Calculated properties

compound & space group & method & surface formation energy [J/m2] \\
\hline
Hf$_{4}$IrAg(001) surface & No. 123 & r²SCAN & 1.52 \\
CaAg$_{2}$GeSe$_{4}$(001) surface & No. 23 & r2SCAN+rVV10 & 0.30 \\